First-principles data

α-cristobalite SiO2(101) with 4.9 single silanols per nm², reaction O-WF5* + H2O2 → O-WF4(OOH)* + HF (co-reactant's ligand exchange; following O-H* + WF6 → O-WF5* + HF; the grafted W is bonded to one O of the surface), 1.63 nm² cell
functional: transition-state theory on HSE06-D3(BJ)//r2SCAN+rVV10
remark: r2SCAN+rVV10 missed its lab check on barriers; a lower path may exist; the products lie above the transition state
log10 of the rate of crossing the barrier in s⁻¹ (from the gas at 1 Torr, per free site, 100 °C): -4.7
log10 of the rate of crossing the barrier in s⁻¹ (from the gas at 1 Torr, per free site, 200 °C): -3.9
log10 of the rate of crossing the barrier in s⁻¹ (from the gas at 1 Torr, per free site, 300 °C): -3.4
log10 of the rate of crossing the barrier in s⁻¹ (from the gas at 1 Torr, per free site, 400 °C): -3.0
log10 of the rate constant of crossing the barrier in s⁻¹ (from the adsorbed state, 100 °C): -2.2
log10 of the rate constant of crossing the barrier in s⁻¹ (from the adsorbed state, 200 °C): 0.5

otherwise H-saturated Si(001)(2×1), reaction GeH4(g) → GeH3* + H* (dissociative adsorption) at the two atoms of one dimer (bare Si and bare Si), 2.36 nm² slab cell
functional: transition-state theory on r2SCAN+rVV10
remark: this method missed its lab check on barriers
log10 of the rate of crossing the barrier in s⁻¹ (from the gas at 1 Torr, per free site, 400 °C): 2.5
log10 of the rate of crossing the barrier in s⁻¹ (from the gas at 1 Torr, per free site, 600 °C): 2.7
log10 of the rate of crossing the barrier in s⁻¹ (from the gas at 1 Torr, per free site, 800 °C): 2.8
log10 of the rate of crossing the barrier in s⁻¹ (from the gas at 1 Torr, per free site, 1000 °C): 2.9
log10 of the rate constant of crossing the barrier in s⁻¹ (from the adsorbed state, 400 °C): 9.9
log10 of the rate constant of crossing the barrier in s⁻¹ (from the adsorbed state, 600 °C): 10.4